Simulation summary

triclinic LiS₈ (#2), at p = 6 GPa; HSE06+D3(BJ); calculated E_gap 0.0 eV
Pb2MgSnTe4 (R3m), -1% biaxial strain in the (11-20) plane; DFT (r2SCAN); average volume per atom 32 A^3/atom
tetragonal ordered Ta₀.₅Nb₂.₅Ru (#139); hybrid DFT (HSE06); formation energy per atom -0.3 eV per atom
rhombohedral Rb₃LaCl₆ (#148); DFT (LDA); average volume per atom 35 A^3/atom
monoclinic ordered Mg₀.₂₅Zn₀.₂₅Cd₀.₅Te (#8), under biaxial strain of +3% in the (010) plane; DFT-PBEsol (remark: doubtful); static relative permittivity 11
tetragonal Ga₃P₂Sb (#119), under biaxial strain of +2.4% in the (001) plane; DFT (r2SCAN); relative change in the (001) interplanar spacing -2.111 %
anticotunnite lithium oxide, [010] axis strained uniaxially by -0.5%; r2SCAN+D4; static relative permittivity 13; vs observed: unstrained Li2O (Fm-3m): static permittivity 8.1 (single crystal, 298 K)
Pb4SbSe2Br (I4/mmm); DFT-PBEsol; calculated E_gap 0.0 eV
rhombohedral ordered ZnIn₀.₅Ga₁.₅O₄ (#166); r2SCAN+D3(BJ)-ATM; average volume per atom 11 A^3/atom
SrV2O6 (C2/m), at 6 GPa; DFT (r2SCAN); lowest zone-centre optic mode frequency (negative when imaginary) 106.4 cm-1; average ε_∞ 4.869; directionally averaged long-wavelength refractive index 2.207
Fr2LuAgI2Br4 (I4/mmm); OFR2; electron effective mass 0.26 m₀
orthorhombic ordered In₀.₂₅Al₀.₇₅P₀.₇₅Sb₀.₂₅ (#25), under biaxial strain of -1.5% in the (001) plane; r2SCAN+rVV10; average volume per atom 23 A^3/atom